DFT results

- amorphous InGaZnO4 (a-InGaZnO4), O vacancy holding one H (charge 0; as H on metal; the missing O was bonded to 2 In and 1 Ga; nearest metals Ga at 2.1 Å, Ga at 2.3 Å, In at 2.5 Å, In at 2.7 Å and In at 3.4 Å): LAK on r²SCAN geometries (remark: not checked against measurements; a learned potential made the glass; it may ionize in a larger cell; this form is never the stable one in HSE06) square root of the second central moment of the full EPR spectrum due to In, Ga and H hyperfine interactions 699.5 mT, rms EPR linewidth ΔB_rms (whole pattern, In, Ga and H hyperfine structure, top-contributing nucleus left out) 27.8 mT, normalized participation ratio of the spin density (~170-atom cell) 0.032
- amorphous InGaZnO_x (In/Ga/Zn molar ratio 1/1/2), O vacancy (charge +1; the missing O was bonded to 1 In, 1 Ga and 2 Zn; nearest metals In at 1.8 Å, Zn at 2.4 Å, Zn at 2.4 Å, Ga at 2.7 Å and Zn at 3.4 Å): HSE06 on r²SCAN geometries (remark: not checked against measurements; a learned potential made the glass; this form is never the stable one in HSE06) square root of the second central moment of the full EPR spectrum due to In, Ga and H hyperfine interactions 494.4 mT, rms EPR linewidth ΔB_rms (whole pattern, In, Ga and H hyperfine structure, top-contributing nucleus left out) 2.7 mT, normalized participation ratio of the spin density (~160-atom cell) 0.028
- amorphous InGaZnO_x (In/Ga/Zn molar ratio 2/3/1), O vacancy (charge +1; the missing O was bonded to 1 In and 2 Ga; nearest metals Ga at 1.9 Å, In at 2.6 Å, Ga at 2.8 Å, In at 3.2 Å and Ga at 3.5 Å): HSE06 on r²SCAN geometries (remark: not checked against measurements; a learned potential made the glass; it may ionize in a larger cell; this form is never the stable one in HSE06) square root of the second central moment of the full EPR spectrum due to In, Ga and H hyperfine interactions 93.6 mT, rms EPR linewidth ΔB_rms (whole pattern, In, Ga and H hyperfine structure, top-contributing nucleus left out) 47.5 mT, normalized participation ratio of the spin density (~170-atom cell) 0.042
- amorphous gallium zinc oxide with an atomic Ga:Zn ratio of 1:1, O vacancy (charge +1; the missing O was bonded to 1 Ga and 2 Zn; nearest metals Ga at 1.6 Å, Zn at 1.6 Å, Zn at 2.5 Å, Ga at 3.3 Å and Ga at 3.3 Å): r2SCAN (remark: not checked against measurements; a learned potential made the glass; this form is never the stable one in HSE06) square root of the second central moment of the full EPR spectrum due to In, Ga and H hyperfine interactions 50.6 mT, rms EPR linewidth ΔB_rms (whole pattern, In, Ga and H hyperfine structure, top-contributing nucleus left out) 2.9 mT, normalized participation ratio of the spin density (~160-atom cell) 0.046
- amorphous gallium zinc oxide with an atomic Ga:Zn ratio of 2:1, O vacancy holding one H (charge 0; as H on metal; the missing O was bonded to 2 Ga and 1 Zn; nearest metals Zn at 1.8 Å, Ga at 1.8 Å, Ga at 2.4 Å, Ga at 3.0 Å and Ga at 3.3 Å): HSE06 on r²SCAN geometries (remark: not checked against measurements; a learned potential made the glass; this form is never the stable one in HSE06) square root of the second central moment of the full EPR spectrum due to In, Ga and H hyperfine interactions 72.0 mT, rms EPR linewidth ΔB_rms (whole pattern, In, Ga and H hyperfine structure, top-contributing nucleus left out) 2.4 mT, normalized participation ratio of the spin density (~170-atom cell) 0.037
- amorphous In-Ga-Zn oxide (In:Ga:Zn = 3:1:2), interstitial H (charge 0; as H on metal; nearest metals Zn at 1.7 Å, Zn at 1.8 Å, Zn at 3.0 Å, In at 3.6 Å and In at 3.7 Å): r2SCAN (remark: not checked against measurements; a learned potential made the glass; the structure isn't a minimum in HSE06; this form is never the stable one in HSE06) square root of the second central moment of the full EPR spectrum due to In, Ga and H hyperfine interactions 12.9 mT, rms EPR linewidth ΔB_rms (whole pattern, In, Ga and H hyperfine structure, top-contributing nucleus left out) 11.5 mT, normalized participation ratio of the spin density (~170-atom cell) 0.065
- amorphous InGaZnO_x (In/Ga/Zn molar ratio 1/3/2), O vacancy (charge +1; the missing O was bonded to 3 In and 1 Ga; nearest metals Ga at 1.8 Å, In at 2.4 Å, In at 2.5 Å, In at 2.6 Å and Zn at 3.0 Å): HSE06 on r²SCAN geometries (remark: not checked against measurements; a learned potential made the glass; this form is never the stable one in HSE06) square root of the second central moment of the full EPR spectrum due to In, Ga and H hyperfine interactions 85.6 mT, rms EPR linewidth ΔB_rms (whole pattern, In, Ga and H hyperfine structure, top-contributing nucleus left out) 33.3 mT, normalized participation ratio of the spin density (~170-atom cell) 0.038
- amorphous indium gallium oxide with an atomic In:Ga ratio of 1:5, O vacancy holding one H (charge 0; as H on metal; the missing O was bonded to 1 In and 2 Ga; nearest metals Ga at 1.8 Å, Ga at 2.0 Å, In at 2.1 Å, Ga at 3.6 Å and Ga at 3.6 Å): LAK on r²SCAN geometries (remark: not checked against measurements; a learned potential made the glass; it may ionize in a larger cell; this form is never the stable one in HSE06) square root of the second central moment of the full EPR spectrum due to In, Ga and H hyperfine interactions 165.2 mT, rms EPR linewidth ΔB_rms (whole pattern, In, Ga and H hyperfine structure, top-contributing nucleus left out) 22.4 mT, normalized participation ratio of the spin density (~180-atom cell) 0.022